DFT results

crystal	system	functional	remark	adiabatic electron affinity (AEA) with the anion as a loose complex of fragments [eV]
gaseous BCl3(NHMe2)	name: trichloro(dimethylamine)boron	PBE0-D3(BJ)//ωB97X-D3(BJ)	not checked against measurements; the ion is at best metastable; a dipole-bound anion wouldn't show in this basis	-0.41